DFT results

[PBE] orthorhombic trilithium vanadate [Pmn21, orthorhombic]: heat of formation = -2.41 eV per atom
[PBEsol] cubic K2InBiI6 (potassium indium bismuth iodide) [Fm-3m, cubic]: heat of formation = -0.97 eV per atom